1. RaAg2SnS4 (space group No. 23), neutral V_Sn center, 32-atom cell, from the pure elements: r2SCAN+rVV10 defect formation enthalpy ΔHf 5.6 eV
2. Ga6AlAs4Sb3 (space group No. 8), neutral V_As center (site 3 of 4), 42-atom cell, from the pure elements: PBEsol+D3 (remark: doubtful: it includes the strain energy of another functional's geometry) defect formation enthalpy ΔHf 3.2 eV
3. HfRuFeGa (space group No. 216), neutral V_Fe center, 32-atom cell, from the pure elements: r2SCAN defect formation enthalpy ΔHf -0.3 eV
4. Mn3Pd4Zn (space group No. 139), neutral V_Mn center (next to 4 Mn and 8 Pd), 32-atom cell, from the pure elements: PBEsol defect formation enthalpy ΔHf 1.6 eV
5. La2Se3 (space group P21/m), neutral Se vacancy (4-fold site), 30-atom cell, Se-rich: PBEsol defect formation enthalpy ΔHf 2.6 eV
6. MgCd6Se6Te (space group No. 160), neutral V_Cd center (site 6 of 6), 42-atom cell, from the pure elements: r2SCAN defect formation enthalpy ΔHf 4.0 eV
7. Ta2W3C5 (space group No. 187), neutral V_W center (site 2 of 2), 40-atom cell, from the pure elements: PET-OMAD-S (machine-learned potential) defect formation enthalpy ΔHf 6.0 eV
8. Co3AuSb12 (space group No. 148), neutral V_Sb center (next to 2 Co), 32-atom cell, from the pure elements: PBEsol defect formation enthalpy ΔHf 2.1 eV
9. ZrTiAs2Te2 (space group No. 44), neutral Zr_Ti center, 30-atom cell, from the pure elements: MACE-MPA-0 (machine-learned potential) defect formation enthalpy ΔHf -0.5 eV
10. In5AlAs6 (space group No. 146), neutral V_As center (site 4 of 4), 48-atom cell, from the pure elements: r2SCAN+SOC (remark: doubtful: it includes the strain energy of another functional's geometry) defect formation enthalpy ΔHf 3.0 eV
11. Y4Rh3Au (space group No. 123), neutral Au_Rh center (site 1 of 2), 32-atom cell, from the pure elements: vdW-DF2 (remark: doubtful: it includes the strain energy of another functional's geometry) defect formation enthalpy ΔHf 0.5 eV
12. La2Ni9Si (space group No. 65), neutral V_Ni center (site 2 of 4), 36-atom cell, from the pure elements: r2SCAN+rVV10 defect formation enthalpy ΔHf 1.7 eV
13. YSc4AlN6 (space group No. 12), neutral V_Sc center (site 2 of 2), 36-atom cell, from the pure elements: BEEF-vdW (remark: doubtful: it includes the strain energy of another functional's geometry) defect formation enthalpy ΔHf 8.5 eV
14. Sr2Au3Ga (space group Pmm2), neutral Au vacancy (next to 1 Au and 2 Ga), 24-atom cell, from the pure elements: PBEsol defect formation enthalpy ΔHf 1.4 eV
15. Mg7TiH16 (space group No. 225), neutral Mg_i center, 24-atom cell, from the pure elements: PET-OMat-S (machine-learned potential) defect formation enthalpy ΔHf 3.9 eV
16. ScAu4Zn3 (space group No. 123), neutral V_Au center, 32-atom cell, from the pure elements: r2SCAN defect formation enthalpy ΔHf 0.7 eV